Calculated properties

Zr2Al2O7 in the amorphous state, reaction Zr-O + HBr → Zr-Br + H-O of one molecule with one Zr-O bond, at a representative 2.19 Å Zr–O bond, with the attacked Zr coordinated by 7 O, and the leaving O by 1 Al and 3 Zr at 101°, 105° and 114° to that bond by r²SCAN on r²SCAN+rVV10 geometries (remark: barely checked against measurements; a learned potential made the glass; other bonds change too; probably about 0.2 eV too low, to judge by coupled cluster on molecules; the search is unsure in glasses with a metal; the highest of 2 saddles; the attacked bond doesn't fully break) -> relative TS energy ΔETS (w.r.t. the gas-phase reactant and guest-free glass) 4.69 eV, energy barrier relative to the most stable pre-reaction complex at the bond 0.25 eV
Ru2Si [Pnma, No. 62], freestanding [010]-oriented nanowire, 0.93 nm in diameter,, 21-atom Ru14Si7 repeat unit, axial transport at 300 K by RPBE on rescaled r²SCAN geometries (remark: not checked against measurements; functionals differ widely on its moments) -> G_ball 4.01 G₀, G_ballistic/A 0.446 ×10¹⁵ S/m², ballistic conductance per area normalized to the bulk value 0.604, electrical conductivity normalized to the bulk value for the same constant relaxation time 0.280, relative contribution of the majority spin channel to the total ballistic conductance 47 %
amorphous GaZnO_x (Ga/Zn = 2/1), Ga atom (bonded to 4 O; 3.73 Å from the defect) at an O vacancy (charge 0; the missing O was bonded to 2 Ga and 1 Zn; nearest metals Ga at 1.6 Å, Zn at 1.8 Å, Ga at 2.3 Å, Ga at 2.5 Å and Zn at 3.4 Å) by LAK on r²SCAN geometries (remark: such values missed their lab check; a learned potential made the glass) -> ⁷¹Ga quadrupolar coupling constant C_Q 19.4 MHz
gaseous SeOF3, name: trifluorooxoselenium by binary-encounter-Bethe (BEB) theory on Hartree-Fock orbitals with an ωB97M-V threshold (remark: this method missed its lab check) -> peak electron-impact TICS 6.63 Å²
β-ZrF4(-111), reaction Zr(Me2amd)2* + F* + H(Me2amd)(g) → Zr(Me2amd)3* + HF(g) (Me2amd = N,N'-dimethylacetamidinate) at a top Zr atom (originally bonded to 6 F), 1.80 nm² cell by ωB97M-V//r²SCAN+rVV10 (remark: not checked against measurements) -> reaction energy of the ligand uptake step 0.02 eV
reaction of Rh(CH2CHCH2)(CO)2 with HBr to form RhBr(CO)2 and CH3CHCH2 in the gas phase by ωB97X-D3(BJ) -> r(Rh–C) of the reacting bond in the first reactant 2.17 Å, MBO(Rh–C) for the reacting bond in the first reactant 1.51, atomic charge of Rh in the first reactant from Hirshfeld population analysis 0.16 e, length of the hydrogen–bromine bond that reacts in the second reactant 1.42 Å, second-reactant Mayer bond order for the H–Br bond that undergoes reaction 0.99
H interstitial close to the Si(110)/SiO2 interface, bonded to 1 Si (charge +1) or 1 Si (charge -1), 0.3 Å into Si from interface 1 by HSE06 (remark: one site in one model; this method missed its lab check; includes rebonding) -> ΔQ (+1/-1) 11.3 amu^½ Å
hydrogen-passivated Ge(100)-2×1 surface with a single H on every dimer atom, Hf atom (bonded to 4 Cl and H) of intact adsorbed HfCl4, θ = 0.78 nm⁻² by PBEsol ΔSCF on r²SCAN+rVV10 geometries (remark: its lab check passed, but had no case like this; its calibration, in a metal, may not carry over; less sure, as electrons probably drifted into a level that the hole pulls down; less sure for a transition metal in a compound) -> Hf 4f7/2 core-level binding energy (CLBE, from the surface's pre-adsorption vacuum level, aligned to one measured peak) 21.84 eV
amorphous InGaO_x (In/Ga = 1/1), O atom (of a hydroxyl; neighbours Ga at 1.87 Å (which has 4 O), In at 2.16 Å (5 O); H at 0.996 Å; 1.0 Å from the defect) at interstitial H (charge +1; as a hydroxyl; nearest metals Ga at 2.3 Å, Ga at 2.5 Å, In at 2.7 Å, In at 2.8 Å and Ga at 3.3 Å) by HSE06 ΔSCF on r²SCAN geometries (remark: a learned potential made the glass; includes a lasting rearrangement of the glass; without the cell's charged background, about 0.2 eV higher per unit of positive charge) -> O 1s core-level shift (CLS) from the mean O binding energy in the pristine film 1.37 eV
bare wurtzite ZnO(10-10), ordered monolayer of the thiol C11H24OS (R-SH → RS* + H*, R = 11-hydroxyundecyl, H* on a surface anion), 3.98 molecules per nm², 2 per cell by optB88-vdW on rev-vdW-DF2 geometries (remark: not checked against measurements) -> ΔE_rxn per molecule (vs uncoated surface + gas, negative if favourable) -3.21 eV
β-Ga2O3 [C2/m, No. 12], Na-for-Ga substitution, 6-fold O-coordinated Ga site, mean distance 2.00 Å, total magnetic moment 1 μB for q = +1 and 0 μB for q = 0 by DD-r²SCAN (remark: such values missed their lab check) -> full width at half maximum of the emission band at 0 K for electron capture at charge +1 0.58 eV
Al(N(CH3)2)3 adsorbed on Al-terminated D023-ZrAl3(110) by detailed balance with unit sticking on r²SCAN+rVV10//rev-vdW-DF2 (remark: the same calculation in rev-vdW-DF2 missed its lab check on binding energies) -> lg(k_des/s⁻¹) at T = 200 °C -12.2, lg(k_des/s⁻¹) at T = 300 °C -6.7, lg(k_des/s⁻¹) at T = 400 °C -2.8
beta-ZrF4 (-111), ligand transfer F* + In(CH3)3 → CH3* + InF(CH3)2, which hands CH3 to a top Zr atom (originally bonded to 6 F), lateral cell area of 1.80 nm² by r²SCAN+rVV10 (remark: this method missed its lab check on barriers; a higher saddle may lie on the way; a ligand has nearly transferred in the adsorbed state; a lower path may exist; the barrier may be largely the molecule's release from another site; the saddle may be that of another motion) -> reaction barrier with respect to the adsorbed reactant 0.59 eV
ScF3(100) at its fivefold site, ligand transfer F* + HCOOH → HCOO* + HF, which hands HCOO to a top Sc atom (originally bonded to 5 F), 1.62 nm² cell by HSE06-D3(BJ)//r²SCAN+rVV10 (remark: not checked against measurements) -> E_ads before reaction (negative = bound) -1.74 eV, final-state energy before desorption, relative to the separated reactants -1.36 eV, overall reaction energy for the lowest-energy surface structure found, separated reactants to separated products -0.73 eV
amorphous InZnO_x (In/Zn = 5/1), mean spectrum of 8 random O atoms, non-defective cell, melt-quench realization 3, spectrum broadened by 1 eV, photon energies calibrated using the experimental ZnO peak by LAK with a full core hole on r²SCAN geometries (remark: such values missed their lab check; a learned potential made the glass) -> onset energy of the oxygen K-edge NEXAFS spectrum at the 0.25 Mb level 531.36 eV, intensity-weighted mean energy of the O K-edge absorption (528–548 eV) 538.19 eV, position of the 1st of 2 absorption peaks at the O K edge 533.4 eV, energy of the 2nd of 2 peaks in the O K-edge XANES 537.7 eV
AlAs (F-43m) with C replacing 3.12% of the As atoms (6.8×10²⁰ cm⁻³), neutral dopants in a periodic supercell, undoped r2SCAN lattice parameters, without SOC by LAK on r²SCAN geometries (remark: not checked against measurements) -> height of the valence-band maximum (VBM) above the Fermi energy 0.131 eV, E_CBM − EF 2.267 eV
aqueous conversion of [Ge(C6H5O3)(OH)3(H2O)] (distorted octahedral, singlet, ligand bound by 1 carbonyl O and 1 phenolic O) to [Ge(C6H5O3)(OH)3] (trigonal bipyramidal, singlet, ligand bound by 1 carbonyl O and 1 phenolic O), balanced by liquid water; ligand, in any protonation state: maltolate by LC-ωPBE-D3(BJ)/SMD//B3LYP-D4 with no outer waters (remark: not checked against measurements) -> standard Gibbs energy change at 25 °C -24.7 kJ/mol
amorphous In-Ga-Zn-O (In:Ga:Zn = 4:2:3), Ga atom (bonded to 5 O; 3.76 Å from the defect) at an O vacancy holding one H (charge -1; as H on metal; the missing O was bonded to 2 In and 1 Ga; nearest metals In at 1.8 Å, In at 1.8 Å, Ga at 2.1 Å, In at 3.1 Å and Ga at 3.2 Å) by r2SCAN (remark: not checked against measurements; a learned potential made the glass; it may ionize in a larger cell; metals trap two of the electrons, and in HSE06 such forms are almost never as stable as charge +1; without the cell's charged background, about 0.2 eV higher per unit of positive charge; with the core hole its sign may differ) -> initial-state Ga 1s binding energy relative to the average for gallium in the defect-free film -0.27 eV, initial-state Ga 1s core-level binding energy shift relative to the same atom in the defect-free structure -0.01 eV
α-cristobalite SiO2(101) with a surface fluorine density of 4.9 nm⁻², etch step (*O)2SiF2 + CF3(g) → (*O)SiF2(CF3) + *O• (CF3• breaking the Si-O back bond, from the Si side; once the site has reacted with 1 HF), periodic slab with a lateral area of 1.63 nm² by r²SCAN+rVV10 -> outward supercell dipole with surface-bound products minus that of the starting surface -0.06 e Å
Zn2SnO4 (P4122) with W on 12.5% of the Zn sites (3.1×10²¹ cm⁻³), periodic array of neutral dopants, site beside 6 O, at the undoped r2SCAN lattice, site symmetry 2, no spin-orbit coupling by TASK on r²SCAN geometries (remark: not checked against measurements; the valence band edge is ill-defined) -> doping-induced shift of the lowest level of the split valence band edge (minority spin) -0.123 eV, minority-spin spectral weight of the lowest level of the split valence band edge 48 %, dopant-induced shift ΔE of the second-lowest sublevel of the minority-spin valence-band edge 0.017 eV, spectral weight of the second-lowest VBM-derived level (minority spin) 26 %
rhombohedral Sb2Te3, Re-for-Sb substitution by DD-RSH-CAM -> closest rhenium–tellurium distance, charge state +1 2.75 Å, displacement of Re from the lattice site in charge state +1 0.28 Å, closest rhenium–tellurium distance, charge state 0 2.70 Å, displacement of Re from the lattice site in charge state 0 0.25 Å
amorphous In-Ga-Zn-O (In:Ga:Zn = 2:3:1), In atom (bonded to 6 O; 2.76 Å from the defect) at interstitial H (charge +1; as a hydroxyl; nearest metals Ga at 2.5 Å, In at 2.6 Å, In at 2.8 Å, In at 2.8 Å and In at 3.1 Å) by HSE06 on r²SCAN geometries (remark: such values missed their lab check, which had only other elements; a learned potential made the glass) -> nuclear quadrupole interaction constant C_Q(¹¹⁵In) 163 MHz
O vacancy with 2 added Cl atoms near the amorphous SiO2/amorphous InGaZnO4 interface, in the amorphous InGaZnO4, 1.3 Å away from interface 1 by HSE06 (remark: one site in one model; its depth differs with its charge) -> net magnetic moment (spin only) in charge state 0 0.00 μB
stibnite Sb2S3, F-for-S substitution, 4c Wyckoff site, 3 Sb neighbors at an average of 2.75 Å, chemical potentials referenced to the elemental phases (Δμi = 0) by r²SCAN+rVV10 with HSE06 band edges (remark: not checked against measurements) -> formation energy for EF in the middle of the band gap -2.43 eV, stable charge state q at midgap EF 1 e
adsorbate-free AlN(10-10), ordered monolayer of the amine C8H19N (R-NH2 → RNH2*, R = octyl), areal density 4.32 nm⁻², 2-molecule supercell by rev-vdW-DF2 (remark: this kind of calculation missed its lab check; such changes were mostly too negative; protons moved, so the layer isn't quite the equation's product) -> work function shift relative to the uncoated surface, from the vacuum potential step in the absence of band bending -0.30 eV
free-standing (001) slab of polar orthorhombic (Pca21) ZrO2 with 6 cation layers, bulk P ∥ c, 1×2 cell, 2 × [OH⁻(ads) on the +P face, H⁺(ads) on the −P face] + 2 In_Zr + 1 V_O per 53 Å² cell, central layers doped by r²SCAN+rVV10 (remark: not checked against measurements) -> mean In ECoN 5.65, average In bond length 2.178 Å, average net Bader charge per In atom 1.96 e, minimum In–In separation 3.37 Å, minimum distance r_min from In to the O vacancy site 2.00 Å, bond-vector change averaged over bonds far from the dopants 0.14 Å
amorphous In-Ga-Zn-O (In:Ga:Zn = 1:4:1), O atom (bonded to 2 Ga and 2 Zn; 3.67 Å from the defect) at an O vacancy holding one H (charge +1; as H on metal; the missing O was bonded to 3 Ga and 1 Zn; nearest metals Ga at 1.8 Å, Ga at 2.0 Å, Ga at 2.4 Å, Zn at 2.6 Å and Ga at 3.6 Å) by r2SCAN (remark: such values missed their lab check; a learned potential made the glass) -> ¹⁷O quadrupole coupling constant (C_Q) -2.20 MHz, asymmetry parameter η of the electric field gradient tensor 0.34
clean C54-TiSi2(001), Se atom (in HSe; bonded to H, and to Si and Ti of the surface) of reacted H2Se (split into HSe (on Si and Ti) and H (on Si and Ti)), θ = 0.64 nm⁻² by r²SCAN on r²SCAN+rVV10 geometries (remark: the thin slab distorts; the surface is metastable, as it has a lower form; other products may be lower) -> Bader atomic charge q(Se) in the electronic ground state -0.46 e, Bader atomic charge q(Se) in the core-hole final state, hole charge counted -0.30 e, screening electrons gained by the adsorbate with the core hole (Bader count, which overstates charge transfer) 0.65
reaction Ir(CH2CHCHCH2)(Cp)* → Ir(CH2CHCHCH2)* + (Cp)* on Ir(111) precovered with 7.4 O per nm², simulation cell of 1.61 nm² in the surface plane by harmonic transition-state theory on r²SCAN+rVV10//rev-vdW-DF2 (remark: the same calculation in rev-vdW-DF2 missed its lab check on clean surfaces' barriers; DFT didn't follow the whole path; may be too fast, as any rise to the separated fragments isn't counted) -> log10(k1/s⁻¹), forward step, T = 200 °C -1.3, log10(k1/s⁻¹), forward step, T = 300 °C 1.3, log10(k1/s⁻¹), forward step, T = 400 °C 3.2
Li on Ta's site in amorphous Ta75Si25, mean over sites by r2SCAN (remark: a learned potential made the glass) -> atoms-in-molecules (AIM) charge on Li 0.81 e, atoms-in-molecules (AIM) volume of Li 2.9 Å^3, local moment on the Li atom 0 μB, shortest Li–X distance (X = any atom) 2.38 Å
wurtzite GaN [P6_3mc, No. 186], F at an interstitial site next to an In-for-Ga substitution, charge 0, spin 1/2, about C1 symmetry, nucleus: In with 4 N at 2.12 to 2.14 Å, part of the defect, 3.44 Å from the atom with the most spin by HSE06 (remark: this charge is never the stable one; the sign means little, as η is near 1) -> e²Qq/h of ¹¹⁵In 85.7 MHz, ηQ 0.97
CoSi2 [Fm-3m, No. 225], brittle cleavage along a (111) sheet of O solutes occupying Si lattice sites, C1 fluorite type, O density 2.05 nm⁻² (1/4 planar primitive cells), cell kept neutral, split between atomic planes 1.53 Å apart, Si as the outermost layer on each side by RPBE on rescaled r²SCAN geometries (remark: not checked against measurements; may be of another magnetic state) -> change in the work of rigid separation from the pure host value, per oxygen atom -1.44 eV, maximum traction under rigid separation (estimated at the r2SCAN peak-traction opening) 21.3 GPa, peak traction change Δσ_max/σ_max,0 relative to the pure crystal (estimated at the r²SCAN peak opening) -15.3 %